- reaction SiH3CH3* → CH3* + SiH3* on Ni-terminated δ-Ni2Si(100) (axes b < a < c) precovered with 2.9 CH2CHCH2 per nm², 1.05 nm² cell: rev-vdW-DF2 (remark: not checked against measurements; the layer rearranges into a higher form than its reference, and a lower one may exist) surface reaction energy ΔE, each adsorbate in its own cell 0.37 eV
- elementary step *SiClCH3 → *SiCH3 + *Cl on the Si/Ti-terminated (131) facet of TiSi2 (C54 structure, a < b < c): optB88-vdW//rev-vdW-DF2 (remark: not checked against measurements) surface reaction energy ΔE, each adsorbate in its own cell -0.98 eV
- the reaction Mo(PF3)2* → Mo(PF3)* + PF3* on Si-terminated Mo5Si3(110): optB88-vdW//rev-vdW-DF2 (remark: this method puts whole depositions too far uphill; a ligand is bound by another atom than usual) surface reaction energy ΔE, each adsorbate in its own cell 0.39 eV
- otherwise H-covered AlN(0001) surface, reaction B(C2H5)3(g) + NH2* → NH(B(C2H5)2)* + C2H6(g) (exchange with a surface group; the two bonds swap partners) at a surface Al atom, H on three top atoms in four, a neighbouring Al bears H, 1.00 nm² cell: RPBE//r2SCAN+rVV10 (remark: not checked against measurements; the surface rearranged as it relaxed) E(separated products) − E(separated reactants) -0.67 eV, reaction energy ΔE<sub>r</sub> before product desorption, referenced to the separated reactants -0.59 eV, ΔE for desorption of the volatile product -0.09 eV
- reaction Hf(N(CH3)2)3(NH3)* → Hf(HN(CH3)2)(N(CH3)2)2(NH2)* on Hf/N-terminated HfN(100): RPBE//rev-vdW-DF2 (remark: this method puts whole depositions too far uphill) surface reaction energy ΔE, each adsorbate in its own cell -0.95 eV
- the reaction N2O* → N2* + O* on Ru(0001) precovered with 9.8 CO per nm², 1.02 nm² cell: rev-vdW-DF2 (remark: not checked against measurements) surface reaction energy ΔE, each adsorbate in its own cell -2.71 eV
- the reaction Al(dmap)(CH3)* → Al(dmap)* + CH3* on Al/Ni-terminated NiAl(110) precovered with 3.2 Al(CH3) per nm², 0.94 nm² cell, dmap: 1-dimethylamino-2-propoxide: optB88-vdW//rev-vdW-DF2 (remark: this method puts whole depositions too far uphill) surface reaction energy ΔE, each adsorbate in its own cell 0.72 eV
- *CH<sub>3</sub>CH<sub>2</sub>OH → *CH<sub>2</sub>CH<sub>2</sub>OH + *H on CH<sub>2</sub>CHCH<sub>2</sub>*-precovered Rh(111), 3.0 CH<sub>2</sub>CHCH<sub>2</sub>* nm⁻², 1.01 nm² cell: r2SCAN+rVV10//rev-vdW-DF2 (remark: not checked against measurements; the slab's lower magnetic state isn't used) surface reaction energy ΔE, each adsorbate in its own cell 0.06 eV
- reaction Mo(cyclo[CCHCHCHCHCH])* → Mo* + cyclo[CCHCHCHCHCH]* on Mo/Si-terminated tetragonal MoSi2(110): rev-vdW-DF2 (remark: this method puts whole depositions too far uphill) surface reaction energy ΔE, each adsorbate in its own cell 1.34 eV
- Ge(111), with one H on each top Ge atom, etch step (*Ge)2GeCl2 + Cl(g) → (*Ge)GeCl3 + *Ge• (Cl• breaking the Ge-Ge back bond; once the site has reacted with 1 HCl), 1.25 nm² cell: HSE06-D3(BJ)//r2SCAN+rVV10 (remark: not checked against measurements; its electronic state is in doubt; without the halogen atom's spin-orbit coupling) reaction energy relative to the separated reactants -1.54 eV
- bare Ni(100), etch step XeF2(g) → F (on 2 Ni) + XeF (on 2 Ni) (XeF2 breaking its Xe-F bond), 0.96 nm² cell: r2SCAN+rVV10 (remark: not checked against measurements) reaction energy relative to the separated reactants -3.08 eV
- α-cristobalite SiO<sub>2</sub>(101) surface with 4.9 single silanol groups/nm², reaction Zr-O-H* + SiH3(NiPr2) → Zr-O-SiH3* + HNiPr2 (next cycle's ligand exchange; following O-H* + ZrCl4 → O-ZrCl3* + HCl and then O-ZrCl3* + H2O → O-ZrCl2(OH)* + HCl and then O-ZrCl2(OH)* + H2O → O-ZrCl(OH)2* + HCl and then O-ZrCl(OH)2* + H2O → O-Zr(OH)3* + HCl; the grafted Zr is bonded to one O and one OH of the surface), 1.63 nm² cell: rev-vdW-DF2//r2SCAN+rVV10 (remark: not checked against measurements; the by-product is still bonded) reaction energy ΔE<sub>r</sub> before product desorption, referenced to the separated reactants -1.33 eV, ΔE for desorption of the volatile product 0.59 eV